compound  symmetry  theory  average volume per atom [Å³ per atom]
Sr₃Rh(CN)₃  No. 176  r2SCAN meta-GGA  18.5
CuAl5S8  F-43m  r2SCAN+rVV10  17.4
Ti(CO₃)₂  No. 205  HSE06 hybrid DFT  11.9
AgVOF4  P21/c  HSE06+D3  13.4
Hf₃W₂MoB₄  No. 38  r2SCAN meta-GGA  12.8
MgZnSi₂Sb₄  No. 82  HSE06 hybrid DFT  28.8
Nb₃N₂  No. 167  r2SCAN meta-GGA  12.4
Ti₄WC₄N  No. 166  r2SCAN meta-GGA  10.0
Th₂Cu₂Sn  No. 127  r2SCAN meta-GGA  22.8
In₂Ga₃As₃S₃  No. 25  r2SCAN+rVV10  24.5
CuPdO2  Pmmm  r2SCAN meta-GGA  11.7
Ag₂HgGeTeS₃  No. 8  r2SCANh  24.9